[RPBE] atomic S adsorbed on clean Cu(111), coverage 1.14 per nm²: min. d(S–Cu), adsorbate S to surface Cu = 2.24 Å